First-principles data

Crystal  Symmetry  System  Functional  Remark  Density of states N(E) averaged over approximately EF ± 0.4 eV [states/eV per atom]
V2MoSi  P42/mmc, tetragonal  -  rev-vdW-DF2  -  0.839
NaPd3Si2  Imm2, orthorhombic  V(Si)^0 center (site 1 of 2), 36 atoms per supercell  HSE06  -  0.219
Ir2PdSi2  P4/mbm, tetragonal  V(Si)^0 center, 40 atoms per supercell  r²SCAN  -  0.368
Bi2Rb  Fd-3m  substitutional potassium on the rubidium site, doped with 12.5% potassium  LAK  doubtful: the k-mesh, or the interpolation on it, may be too coarse  0.277